PBE+D3(BJ) run on Al5P3As2 (space group R3m), Ge substituting for As (site 1 of 2), 1 in 8 (remark: doubtful: the moment doesn't fit the electron count, so bands are partly filled on this k-mesh) finished: total spin magnetic moment of the cell = 0.556 μ_B, largest atomic spin magnetic moment = 0.242 μ_B
MACE-MPA-0 (machine-learned potential) run on ordered Hf₀.₇₅Ti₀.₂₅O₂ (space group I4̄2m, tetragonal) (remark: doubtful: the cell and its end members may not have kept one structure) finished: HfO₂–TiO₂ mixing energy (P42/nmc endmembers as reference) = -34.50 meV per atom
PBEsol run on Au₅CuSn₆ (space group C2/m, monoclinic), Ga dopant on an Au site (GaAu) (site 1 of 3), 1 out of 15 finished: density of states within about 0.4 eV of the Fermi energy = 0.378 states/eV per atom
PBE run on O3-type sodium thiochromite(112̄0) surface, film thickness 5.3 Å (remark: doubtful: it includes the strain energy of another functional's geometry) finished: surface energy σ = 0.86 J m-2
rVV10 run on GeSb₂Se₂Te₂ (space group R3m, rhombohedral), two-dimensional crystal, 1 ML finished: cleavage energy Ecl = 0.49 J m-2
PBEsol run on Sc₂In₂AlGaN₆ (space group Cm, monoclinic) finished: volume = 11.1 Å³/atom
LDA run on Fe₂AsCl (space group P4mm, tetragonal), two-dimensional crystal, 1 ML finished: density of states within about 0.2 eV of the Fermi energy = 0.427 states/eV per atom, spin polarization around the Fermi energy = 39.68 %, largest atomic spin magnetic moment = 2.505 μ_B
PBE+U run on shcherbinaite (divanadium pentoxide), (010) slab, film thickness 11.6 Å (remark: doubtful: it includes the strain energy of another functional's geometry) finished: surface energy σ = 0.49 J m-2
MACE-MPA-0 (machine-learned potential) run on NiAgIn₄(100) surface (space group I422, tetragonal), film thickness 10.0 Å finished: surface energy σ = 0.47 J m-2
r²SCAN run on beta-tin-type indium monoantimonide(100) surface, film thickness 17.9 Å finished: total density of states (TDOS) at EF = 0.460 states/eV per atom
r²SCAN run on ordered Ge₀.₅Si₀.₅O₂(100) surface (space group C2/m, monoclinic), film thickness 8.7 Å finished: ionisation energy = 6.62 eV
PBE run on spinel tritin tetranitride, neutral N-site vacancy (VN), 28-atom simulation cell (remark: doubtful) finished: total spin magnetic moment of the cell = 0.333 μ_B, largest atomic spin magnetic moment = 0.031 μ_B
PW91 run on rock-salt CaTe (space group Fm-3m), (001) surface, 12.6 Å film (remark: doubtful: it includes the strain energy of another functional's geometry) finished: surface energy σ = 0.27 J m-2
r²SCAN run on ordered Hf₀.₅Ti₀.₅O₂(100) surface (space group I4̄m2, tetragonal), film thickness 3.9 Å finished: mean distance to the closest neighbouring atom = 1.894 Å, distance between the top and bottom atomic planes of the slab = 3.259 Å, minimum nearest-neighbour distance = 1.786 Å
r²SCAN run on ordered W₀.₂₅Mo₀.₇₅(010) surface (space group Immm, orthorhombic), film thickness 4.4 Å finished: density of states within about 0.2 eV of the Fermi energy = 0.996 states/eV per atom
vdW-DF-cx run on Sb₂SeSTe (space group P2/m, monoclinic), Pb dopant on a Sb site (PbSb) (next to 2 S, 1 Se and 3 Te), 1 out of 16 finished: calculated largest gap near EF = 0.470 eV, calculated HOMO-LUMO energy gap ΔEHL = 0.000 eV
PBE run on HfGeN₂O(010) surface (space group Cc, monoclinic), film thickness 12.5 Å finished: ionisation energy = 4.55 eV
PBEsol run on Na2TeO (space group P31m) finished: calculated HOMO-LUMO energy gap ΔEHL = 0.059 eV
PBE run on HfNb₂Zr₂N₅ (space group Cm, monoclinic) (remark: doubtful: the cell and its end members may not have kept one structure) finished: Hf₃Zr₂N₅–Nb₃Zr₂N₅ mixing energy (C2/m endmembers as reference) = -11.29 meV per atom
PBEsol+D3(BJ) run on calcium difluoride (CaF₂), film with its surfaces parallel to the (010) planes, t ≈ 7 Å, outermost F atoms replaced with H finished: electron affinity = 1.05 eV
r²SCAN run on BaIn₂SiGe (space group I4mm, tetragonal) finished: calculated band-gap energy = 0.00 eV
r²SCAN run on TiMo2SnS8 (space group C2/m) finished: mean separation ⟨d⟩ between molybdenum and its 6 closest neighbors = 2.421 Å
r²SCAN run on ScNbSi₂(010) surface (space group Pmc2₁, orthorhombic), film thickness 15.6 Å finished: E_vac − EF = 3.76 eV
PBEsol run on ordered CeP₀.₅As₀.₅ (space group R3̄m, rhombohedral) finished: volume = 24.3 Å³/atom
r2SCAN+D3(BJ) run on BiSbSeTe₂ (space group Cm, monoclinic), neutral Sb-site vacancy (VSb) (site 1 of 2), 30-atom simulation cell (remark: doubtful: the moment doesn't fit the electron count, so bands are partly filled on this k-mesh) finished: total spin magnetic moment of the cell = 1.445 μ_B, largest atomic spin magnetic moment = 0.129 μ_B
PET-MAD-S 1.6+D3(BJ) (machine-learned potential) run on MoSSe (space group P3̄m1, trigonal), two-dimensional crystal, 3L finished: cleavage energy Ecl = 0.45 J m-2
PBE+D3(BJ) run on zinc tungsten oxide (ZnWO₄) (space group C2/c, monoclinic), two-dimensional crystal, 1 ML finished: ionisation energy = 7.62 eV
WC run on Ag₂TlInI₄ (space group I422, tetragonal) finished: electron effective mass = 0.38 m_e
r²SCAN run on corundum-type diindium trioxide, Cd dopant on an In site (CdIn), 25% Cd-doped finished: unit-cell parameter a = 5.562 Å, cell length c = 14.67 Å, mean dopant-site bond length (CN = 6) = 2.284 Å, change in average atomic volume = 2.088 %
LDA run on zinc-blende carborundum finished: longitudinal sound speed in the polycrystalline material = 12.21 km/s, transverse sound velocity vt of the polycrystalline aggregate = 7.671 km/s, θD from elastic constants = 1160 K; vs experiment: longitudinal speed of sound 11.2 km/s (cubic), Debye temperature 1200 K (3C, quoted as acoustic-phonon Debye temperature, approximate); SiC (phase not stated): transverse speed of sound 7.27 km/s
PBE0@PBE run on HfZr₂Se₆ (space group R3̄, rhombohedral), two-dimensional crystal, 2L finished: calculated band-gap energy = 1.77 eV
HSE03 run on In2GaAs3 (space group I-4m2), (100) surface, 4.2 Å film finished: calculated band-gap energy = 1.68 eV